DFT results

tetragonal YTiZr6Cu4 (I4mm); HSE06; calculated bandgap: 0.00 eV
monoclinic ordered NiZr0.5Ti0.5 (C2/m); PBEsol; volume: 14.8 Å3/atom